Computed values

We ran r2SCAN+rVV10 on Fe2Ga2O5 (space group P-3m1) (spins alternating (11-20) planes) and found that its net magnetic moment μ is 0.00 μB per atom.

We ran PET-OMat-S (machine-learned potential) on Mn2Ga2AlIn (space group Pmm2) (Pmm2 order with 100% unlike pairs) and found that its cell volume per atom is 17.3 A^3/atom.

We ran HSE06+D3 on triclinic C18H10Cl2O2Se2 (space group P-1, #2) and found that its average electron effective mass is 4.97 mₑ.

When B-Ta2O5 (space group C2/c) (+1.5% biaxial strain in the (001) plane) is calculated with TM, the computed VBM–CBM gap is 3.16 eV. Measurements on unstrained Ta2O5 (phase not stated) find a band gap of 4.1 eV (approximate value).

We ran DFT (r2SCAN) on tetragonal In3AgSb2Se2 (space group P-4m2, #115) and found that its mass density is 5.607 g/cm3, its ⟨d_NN⟩ is 2.722 Å, its a-axis length is 4.506 Å, its lattice parameter c is 12.45 Å and its Sb-site bond length averaged over the 4 nearest neighbours is 2.808 Å.

We ran DFT-PBEsol on Al2ZnO4 spinel (space group Fd-3m, #227) (-1% uniaxial strain along [110]) and found that its E(ε) − E(0) is 0.903 meV/atom and its σ_uniaxial (tensile > 0) is -2.846 GPa.

When C18H4F4N4S4 (space group P-1) (at 1 GPa) is calculated with mTASK, the computed VBM–CBM gap is 1.60 eV.

When monoclinic In4STe5 (space group C2/m, #12) is calculated with HISS (remark: doubtful: the result may owe much to the strain of another method's geometry), the DOS within ~0.2 eV of E_F is 0.321 states/eV per atom.

We ran r2SCAN-L on ThSi2-type YSi2 and found that its DOS within ~0.2 eV of E_F is 0.412 states/eV per atom.

We ran r2SCAN0 on tetragonal NbTaSe5 (space group P4/nmm, #129) and found that its computed lowest direct bandgap is 0.599 eV.

We ran hybrid DFT (HSE06) on MgCoGa (space group P4/nmm) and found that its incompressibility is 77 GPa.

When tetragonal Ni5Pt4 (space group I4/mmm, #139) (-0.8% biaxial strain in the (001) plane) is calculated with BEEF-vdW, the DOS within ~0.2 eV of E_F is 1.540 states/eV per atom, the DOS spin polarization near E_F is -55.22 % and the largest on-site spin moment is 0.732 Bohr magnetons.